Calculated properties

InAu2Bi (space group Pm), at 2 GPa by MACE-MPA-0 (machine-learned potential) (remark: doubtful: it relaxed to a cell whose proportions differ from the given one's by over 8%; without LO-TO splitting) -> top zone-centre optical mode 116 cm-1
Cu3Zn2Al (space group Cmmm) by PET-OMat-S (machine-learned potential) (remark: without LO-TO splitting) -> top zone-centre optical mode 288 cm-1
triclinic cesium bismuth oxide Cs2Bi2O5 (space group #1) by MACE-MPA-0+D3(BJ) (machine-learned potential) (remark: without LO-TO splitting) -> top zone-centre optical mode 542 cm-1
cubic Na3AsSe4 (space group #217) by DFT-PBEsol (remark: without LO-TO splitting) -> top zone-centre optical mode 279 cm-1
V3Pd2 (space group I4/mmm), on the lattice of V3Au2 by DFT-PBEsol (remark: without LO-TO splitting) -> top zone-centre optical mode 296 cm-1
tetragonal cadmium mercury zinc telluride CdHg2ZnTe4 (space group #115), under biaxial strain of -1% in the (110) plane by DFT (r2SCAN) (remark: without LO-TO splitting) -> top zone-centre optical mode 172 cm-1
anti-CdI2-type Ti2O, [11-20]–[1-100] shear strain: +3% by HSE12s (remark: without LO-TO splitting) -> top zone-centre optical mode 516 cm-1
Ag2TiCrS4 (space group P2/m) by MACE-MPA-0 (machine-learned potential) (remark: without LO-TO splitting) -> top zone-centre optical mode 336 cm-1